Simulation summary

Compound	Space group	Case	Method	Remark	Result
gaseous V(OH)	-	name: hydroxovanadium	ωB97M-V//ωB97X-D3(BJ)	-	energy change on structural relaxation of the cation after vertical ionization -0.13 eV; ΔE<sub>relax</sub> (anion, neutral geometry → anion geometry) -0.03 eV
amorphous Si3N4 with 4.3 NH2 and 4.3 NH per nm²	-	reaction [C4H7O2]* + Ru(tmm)(CO)3 → [C4H7O2]Ru(tmm)(CO)2* + CO (Ru(tmm)(CO)3 = tricarbonyl(trimethylenemethane)ruthenium) at a full inhibitor layer of butanoic acid (bound by nPrCOOH + NH2* → C4H7O2* + NH3; 4.3 per nm²), less one molecule per cell,, 1.16 nm² cell	optB88-vdW//r²SCAN+rVV10	not checked against measurements; its edge-sharing tetrahedra may be unusually reactive; one patch of a glass that a learned potential made; the slab has a lower form	reaction energy with the products still adsorbed, referenced to the separated reactants 1.03 eV; E(separated products) − E(separated reactants) 1.13 eV
gas-phase dissociative ionization e⁻ + SiF3(StBu) → SiF3 + StBu⁺ (rearranged) + 2 e⁻	-	-	PBE0-D3(BJ)//ωB97X-D3(BJ)	not checked against measurements	E<sub>th</sub> (thermochemical, 0 K) 10.25 eV
the gas-phase dissociation SiF3(NMe2) → SiF3 + NMe2	-	-	CCSD(T)//ωB97X-D3(BJ)	not checked against measurements	BDE(0 K) 4.60 eV
copper(I) oxide (Cu<sub>2</sub>O)	#224	Cl interstitial, Δμ<sub>i</sub> = 0 for all elements, relative to the elemental phases	rev-vdW-DF2 with HSE06 band edges	a lower state may be missing; not checked against measurements	defect formation energy at mid-gap 0.80 eV; most stable charge state with the Fermi level at midgap 0.00 e
gaseous PdH(acac)⁺	-	doublet, rearranged, cation of: (acetylacetonato)hydridopalladium	ωB97X-D3(BJ)	-	ZPE correction 3.402 eV
hydroxylated ZrO<sub>2</sub>(-111) in the monoclinic phase, with 4.5 bridging OH/nm²	-	bis(cyclopentadienyl)dihydridomolybdenum adsorbed, surface cell area 1.33 nm², p = 10 Pa	transition-state theory on HSE06-D3(BJ)//r²SCAN+rVV10	not checked against measurements; includes a rearrangement of the surface	log10 of the fractional coverage of physisorbed or chemisorbed intact molecules in equilibrium with the gas at 250 °C, not counting reactions -2.5
single gas-phase pair of neutral Be and Au atoms	-	lowest-energy electronic solution found, vs. two non-interacting atoms	scalar-relativistic LDA	not checked against measurements	interaction potential at an internuclear distance of 0.45 Å 698.8 eV; interaction potential at an internuclear distance of 0.5 Å 512.4 eV; interaction potential at an internuclear distance of 0.6 Å 291.7 eV; interaction potential at an internuclear distance of 0.7 Å 174.1 eV; interaction potential at an internuclear distance of 0.8 Å 106.2 eV; interaction potential at an internuclear distance of 0.9 Å 64.22 eV